First-principles data

Task: estimate the r²SCAN+rVV10 result for the band of the Si-O stretch of O bonded to Mg and Si (the higher in wavenumber of 2 such; one mode per cell) at the reacting site before the step Mg-O-H* + Hf(NMe2)4 → Mg-O-Hf(NMe2)3* + HNMe2 (earlier: MgCp2 binds at O-H and loses Cp as CpH, then H2O replaces the grafted group's Cp with OH, releasing CpH) on (101) surface of α-cristobalite SiO2 with 4.9 Q³ silanols/nm² (simulation cell of 1.6 nm²) (remark: such values missed their lab check in r2SCAN+rVV10; other bonds also changed, which the equation doesn't show).
Answer: harm. freq. 1102 1/cm and harmonic frequency of the deuterated isotopologue (D replacing H) 1101 1/cm

Task: estimate the rev-vdW-DF2 result for the band of the N-H stretch of hydrogen-bonded NH bonded to two Si (one mode per cell) at the reacting site after the step N-H* + HfI4 → N-HfI3* + HI on NH2/NH-terminated β-Si3N4(0001) (6.0 NH2 nm⁻², 6.0 NH nm⁻²) (simulation cell of 1.5 nm²) (remark: such values missed their lab check in r2SCAN+rVV10; the product may have lower forms).
Answer: harm. freq. 2959 1/cm

Task: estimate the PBEsol result for the band of the rock of CH3 bonded to Mo and Si (mixed with the rock of CH3 bonded to Si; the highest in wavenumber of 3 such; one mode per cell) at the reacting site after the step SiHMe3 → SiMe3* + H* on bare Mo(110) (1.1 nm² cell) (remark: such values missed their lab check in r2SCAN+rVV10; the product may have lower forms).
Answer: harm. freq. 826 1/cm

Task: estimate the HSE06 at r²SCAN's lattice result for the Si_Zr-Ca_Zr associate in monoclinic ZrO2 (charge -2, C1 symmetry, local vibrational mode: the 3rd highest of 3) (remark: its lab check passed, but had no case like this; may lie within the host's longitudinal optical band).
Answer: harm. freq. 829 1/cm